## non-crystalline GeS₂, reaction Ge-S + H2O → Ge-OH + H-S of one molecule with one Ge-S bond, at a representative 2.26 Å Ge–S bond, attacked Ge coordinated by 4 S, leaving S by 2 Ge, Ge–S–Ge angle 82°, before adsorption of the molecule
r2SCAN+rVV10 results
remark: a learned potential made the glass
atoms-in-molecules (AIM) charge on the Ge undergoing attack: 1.39 e
QTAIM charge of the leaving S atom: -0.71 e

## non-crystalline GeO₂, reaction Ge-O + HF → Ge-F + H-O of one molecule with one Ge-O bond, reaction product at one 1.76 Å bond chosen for a low-energy saddle point, where the attacked Ge had 4 O neighbours and the leaving O had 2 Ge, its other bond lying at 110° to this one
r2SCAN+rVV10 results
remark: a learned potential made the glass; the attacked bond doesn't fully break
atoms-in-molecules (AIM) charge on the Ge undergoing attack: 2.58 e
QTAIM charge of the leaving O atom: -1.28 e
QTAIM charge of the molecule's F atom: -0.73 e
Bader charge on the transferred H atom: 0.69 e